Simulation summary

Compound & Space group & System & Theory & Remark & Result \\
\hline
InGaZnO$_4$ in a low-density amorphous state at 5.53 g/cm³ & - & O atom (neighbours Ga at 1.90 Å (which has 4 O), Ga at 1.97 Å (4 O), Zn at 2.09 Å (4 O), In at 2.36 Å (5 O)), quenched sample no. 8, free of defects, convolved with a 1 eV broadening function, energies calibrated on the observed peak of ZnO & r2SCAN with half a core hole & such values missed their lab check; a learned potential made the glass & leading-edge position of the O K-edge XAS at σ$_{abs}$ = 0.25 Mb 532.90 eV; normalized first moment of the O K-edge XAS spectrum over 528–548 eV 538.89 eV; position of the 1st of 2 absorption peaks at the O K edge 535.1 eV; O K-edge photoabsorption peak location (no. 2 of 2) 542.0 eV \\
SiH$_2$Cl$_2$* → SiH$_2$Cl* + Cl* step on a NiSi(111) slab with Ni/Si termination and 1.3 iPr-amd per nm² already adsorbed & - & 1.54 nm² cell, iPr-amd: N,N'-diisopropylacetamidinate & rev-vdW-DF2 & this method missed its lab check on clean surfaces' barriers & reaction barrier measured from the adsorbed reactant 0.53 eV; reverse barrier height, E$_b$,rev, from products at infinite separation on the surface 1.69 eV; transition-state energy relative to the gas-phase reactant 0.01 eV \\
CH$_3$CH(CH$_3$)OH* → CH$_3$C(CH$_3$)OH* + H* on Ir(111) precovered with 1.9 hfac nm⁻² & - & 1.61 nm² cell, hfac: hexafluoroacetylacetonate & harmonic transition-state theory on optB88-vdW//rev-vdW-DF2 & the same calculation in rev-vdW-DF2 missed its lab check on clean surfaces' barriers; the barrier may be too low, as DFT didn't follow the whole path; may be too fast, as any rise to the separated fragments isn't counted & base-10 logarithm of the forward reaction rate constant in s⁻¹ at 200 °C 9.1; base-10 logarithm of the forward reaction rate constant in s⁻¹ at 300 °C 10.0; base-10 logarithm of the forward reaction rate constant in s⁻¹ at 400 °C 10.6 \\
amorphous In-Ga oxide (In:Ga = 1:5) & - & O atom (bonded to 3 Ga; 3.08 Å from the defect) at an O vacancy holding one H (charge -1; as H on metal; the missing O was bonded to 4 Ga; nearest metals Ga at 1.4 Å, Ga at 1.8 Å, Ga at 2.3 Å, Ga at 2.5 Å and Ga at 3.3 Å) & LAK on r2SCAN geometries & such values missed their lab check; a learned potential made the glass; it may ionize in a larger cell; metals trap two of the electrons, and in HSE06 such forms are almost never as stable as charge +1 & electric quadrupole coupling constant C_Q of the O-17 nucleus 4.92 MHz \\
alpha-alumina & R-3c & substitutional C impurity at the O site, spin-polarized, total moment 0 μB at charge state +2 and 1 μB at charge state +1 & DD-r2SCAN & it has rearranged away from the named sites; a lower electronic state was found; one charge is never the lowest (negative U); such values missed their lab check & vertical emission energy for radiative electron capture at charge state +2 1.63 eV; Franck-Condon photoionization energy for electron release from charge +1 8.79 eV; E$_{em}$ for hole capture at q = +1 (vertical, if radiative) 1.36 eV; vertical hole photoionization energy of the defect in charge state +2 8.52 eV \\
amorphous ternary oxide containing indium and zinc in a mole ratio of 1 to 5 & - & Zn atom (bonded to 5 O; 3.98 Å from the defect) at an O vacancy holding one H (charge +1; as H on metal; the missing O was bonded to 4 Zn; nearest metals Zn at 1.9 Å, Zn at 1.9 Å, Zn at 2.1 Å, Zn at 2.6 Å and Zn at 3.2 Å) & r2SCAN meta-GGA & not checked against measurements; a learned potential made the glass; without the cell's charged background, about 0.2 eV higher per unit of positive charge; with the core hole its sign may differ & initial-state Zn 1s core-level binding energy shift relative to the Zn average in the defect-free film -0.38 eV; initial-state contribution to the Zn 1s binding energy shift, referenced to the same atom with no defect present 0.12 eV \\
bixbyite indium oxide & Ia-3 & substitutional Mg impurity at the In site complexed with a substitutional N impurity at the O site, charge +1, spin 1/2, on the In site with 6 O at a mean 2.19 Å, about C1 symmetry, nucleus: In with 5 O at 2.16 to 2.20 Å and 1 N at 2.27 Å, 2.27 Å from the atom with the most spin & HSE06 hybrid DFT & - & NQCC of ¹¹⁵In 127 MHz; asymmetry parameter of the electric-field-gradient (EFG) tensor 0.57; spin density integrated over the atom's Voronoi cell -0.002 electrons; l = 0 projected spin population in the atom's PAW sphere -0.004 electrons; p-projected spin magnetization within the atom's PAW sphere -0.002 electrons; integrated d spin density inside the atomic PAW sphere 0.003 electrons \\
Zn$_2$SnO$_4$ (P$_{4122}$) with a 3.12% Sb fraction on the Zn sublattice (7.7×10²⁰ cm⁻³) & - & r2SCAN cell dimensions of the dopant-free crystal, periodic neutral dopants on 4-coordinate sites with O ligands, local point group 2, spin-orbit effects excluded & LAK on r2SCAN geometries & not checked against measurements; one dopant per cell can't show mixed charge states & free-electron count per dopant 1 \\
HEtCp molecule adsorbed on the (100) surface of rhodium & - & EtCpH: 1-ethylcyclopentadiene & rev-vdW-DF2 & - & shortest interfacial C–Rh bond, adsorbate C to surface Rh 2.12 Å; maximum C–C bond distance in the adsorbate 1.53 Å \\
H$_2$* on NH-precovered Ru(0001), 9.8 NH nm⁻² & - & in-plane cell area 1.02 nm² & rev-vdW-DF2 & - & d(H–H) in the adsorbate 0.76 Å \\
aluminum nitride & - & substitutional Be impurity at the Al site complexed with a substitutional Zr impurity at the Al site, minimum-energy configuration at every charge state & HSE06 hybrid DFT & not checked against measurements & change in defect formation energy at -1.5% volumetric strain under hydrostatic deformation, charge state -1, Fermi level at the VBM 103 meV; change in defect formation energy at +1.5% volumetric strain under hydrostatic deformation, charge state -1, Fermi level at the VBM -104 meV; ΔE$_{form}$ (-2% biaxial strain, (001) plane, q = -1, E$_F$ at VBM) 549 meV; ΔE$_{form}$ (+2% biaxial strain, (001) plane, q = -1, E$_F$ at VBM) -605 meV; formation energy at -1% strain under [100] uniaxial stress relative to the unstrained crystal, charge state -1, energetically most favourable orientation, Fermi level at the valence band maximum 76 meV; formation energy at +1% strain under [100] uniaxial stress relative to the unstrained crystal, charge state -1, energetically most favourable orientation, Fermi level at the valence band maximum -124 meV \\
WCl5 adsorbed on bare C54-TiSi2(001) & - & coverage 0.64 per nm², intact & r2SCAN+rVV10 & the thin slab distorts; the surface is metastable, as it has a lower form; at best metastable, as a reacted form is lower in r2SCAN+rVV10 & surface preparation energy (distortion to the adsorption geometry) 0.53 eV; energy cost of distorting the adsorbate from its free geometry to its adsorbed geometry 3.56 eV; E$_{int}$ between the deformed adsorbate and surface -10.85 eV; dispersion component of the adsorption energy from the nonlocal correlation functional -0.71 eV; ΔE$_{ZPE}$ on adsorption 0.02 eV; top harmonic vibrational wavenumber of the adsorbate 360 cm-1 \\
zirconium nitride & Fm-3m & Be diffusing by the vacancy mechanism, on the Zr sublattice, in a pair with one Zr vacancy & r2SCAN meta-GGA & - & q$_{Bader}$(Be) at the transition state 1.69 e; Be magnetic moment at the saddle point 0 μB; defect relaxation volume in the saddle-point configuration 0.5 Å³; d$_{min}$(Be-N) at the TS 1.65 Å \\
clean anatase-TiO$_2$(101) slab & - & C atom (bonded to 3 H and N; one of 2 alike) of intact adsorbed SiMe3(NMe2), surface concentration Γ = 0.86 nm⁻² & r2SCAN on r2SCAN+rVV10 geometries & - & ground-state Bader charge of C 0.32 e; net Bader charge of the core-ionized carbon atom, core-hole charge included -0.81 e; number of electrons gained by the adsorbate on core-hole formation from Bader analysis, which overestimates the charge transfer 0.13; range of initial-state C 1s core-level shifts among like atoms (max − min) 0.23 eV \\
Mo2N & I41/amd & free-standing 0.93 nm diameter [100] nanowire, 24 atoms per repeat, as Mo16N8 & r2SCAN meta-GGA & not checked against measurements & per-atom excess energy E$_{exc}$ vs. bulk (0 K) 0.753 eV atom⁻¹; effective surface energy γ$_{eff}$ at 0 K (excess energy per nominal area) 2.34 J m-2 \\
HfO2 & Pca21 & C on O's site, on the O site with 4 Hf neighbours at a mean 2.18 Å, net spin 1 μB at charge +5 and 0 μB at charge +4 & DD-r2SCAN & it has rearranged away from the named sites; one charge is never the lowest (negative U); an unsure charge correction; a lower structure may be missing; such values missed their lab check & luminescence band width at 0 K for capture of an electron by the defect with charge +5 0.66 eV \\